DFT results

Q: What does vdW-DF2 give for Li2HgSiSe4 (I-42m)?
A: The lowest optical phonon frequency at Γ (imaginary shown as negative) is 40.63 1/cm.

Task: estimate the DFT-PBEsol result for Ga2Al2NSb3 (C2).
Answer: lowest optical phonon frequency at Γ (imaginary shown as negative) 65.16 1/cm

Task: estimate the DFT-PBEsol result for Lu3O8 (P-62m).
Answer: lowest optical phonon frequency at Γ (imaginary shown as negative) -390.2 1/cm

Task: estimate the r2SCAN+D3(BJ) result for Cs2HfO3 (P21/c).
Answer: lowest optical phonon frequency at Γ (imaginary shown as negative) 16.12 1/cm

Q: What does EAM (force field) give for MoAl5 (R32) (remark: doubtful: it relaxed to a cell whose proportions differ from the given one's by over 8%)?
A: The lowest optical phonon frequency at Γ (imaginary shown as negative) is 71.56 1/cm.

Task: estimate the GFN1-xTB (tight binding) result for SiSn (P63mc) (under biaxial strain of +3% in the (0001) plane).
Answer: lowest optical phonon frequency at Γ (imaginary shown as negative) 27.08 1/cm

Task: estimate the SevenNet-l3i5 (machine-learned potential) result for MnGeSb2O8 (Cmmm) (remark: not the ground state).
Answer: lowest optical phonon frequency at Γ (imaginary shown as negative) 121.7 1/cm

Task: estimate the N12 result for Li4UO5 (I4/m) (under biaxial strain of +2.25% in the (001) plane).
Answer: lowest optical phonon frequency at Γ (imaginary shown as negative) 138.3 1/cm, average high-frequency dielectric constant 4.163, polarization-averaged long-wavelength refractive index 2.040 and signed birefringence (nε − nω) 0.087

Q: What does PET-OMat-S (machine-learned potential) give for Na2MoF6 (P-31m)?
A: The lowest optical phonon frequency at Γ (imaginary shown as negative) is 69.15 1/cm.

Q: What does PET-MAD-S 1.6 (machine-learned potential) give for Na2CAs2 (I4/mmm)?
A: The lowest optical phonon frequency at Γ (imaginary shown as negative) is 42.94 1/cm.

Task: estimate the PET-MAD-S 1.6+D3(BJ) (machine-learned potential) result for NaBaTeF (P4/nmm).
Answer: lowest optical phonon frequency at Γ (imaginary shown as negative) 64.05 1/cm

Task: estimate the r2SCAN+D3(BJ) result for C22H8S6 (P-1) (pressurized to 1 GPa).
Answer: lowest optical phonon frequency at Γ (imaginary shown as negative) 35.03 1/cm

Task: estimate the r2SCAN+D3(BJ) result for C12H4I4O2S4 (P-1) (pressurized to 3 GPa).
Answer: lowest optical phonon frequency at Γ (imaginary shown as negative) 48.37 1/cm

Q: What does PET-OMAD-S (machine-learned potential) give for ZrNb2MoB4 (R-3m)?
A: The lowest optical phonon frequency at Γ (imaginary shown as negative) is 138.7 1/cm.

Q: What does MACE-MPA-0 (machine-learned potential) give for Pb2UP2O10 (C2/m) (remark: doubtful: it relaxed to a cell whose proportions differ from the given one's by over 8%)?
A: The lowest optical phonon frequency at Γ (imaginary shown as negative) is -66.74 1/cm.

Q: What does SevenNet-l3i5 (machine-learned potential) give for EuCuSH (P4/nmm)?
A: The lowest optical phonon frequency at Γ (imaginary shown as negative) is 60.25 1/cm.

Task: estimate the DFT-PBEsol result for HfMoNb (P3m1).
Answer: lowest optical phonon frequency at Γ (imaginary shown as negative) 121.8 1/cm

Q: What does MACE-MPA-0 (machine-learned potential) give for MgAl2GeO6 (R-3)?
A: The lowest optical phonon frequency at Γ (imaginary shown as negative) is 188.8 1/cm.

Q: What does DFT-PBEsol give for MnRuZn4 (Immm) (remark: not the ground state)?
A: The lowest optical phonon frequency at Γ (imaginary shown as negative) is 57.90 1/cm.

Q: What does DFT-PBEsol give for chalcopyrite BeGeN2?
A: The lowest optical phonon frequency at Γ (imaginary shown as negative) is 256.4 1/cm, the average high-frequency dielectric constant is 5.289, the polarization-averaged long-wavelength refractive index is 2.300 and the signed birefringence (nε − nω) is 0.017.

Task: estimate the PET-MAD-S 1.6 (machine-learned potential) result for La2C2As4ClF (Pm).
Answer: lowest optical phonon frequency at Γ (imaginary shown as negative) -52.81 1/cm

Q: What does MACE-MPA-0 (machine-learned potential) give for MoCoPd2 (P4/mmm)?
A: The lowest optical phonon frequency at Γ (imaginary shown as negative) is 60.55 1/cm.

Q: What does rVV10 give for C2H6Br2SSe (P21/c) (pressurized to 1 GPa)?
A: The lowest optical phonon frequency at Γ (imaginary shown as negative) is 18.47 1/cm.

Q: What does DFT-PBEsol give for Al3P2As (P3m1) (pressurized to 2 GPa)?
A: The lowest optical phonon frequency at Γ (imaginary shown as negative) is 71.69 1/cm, the average high-frequency dielectric constant is 8.647, the polarization-averaged long-wavelength refractive index is 2.941 and the signed birefringence (nε − nω) is -0.001.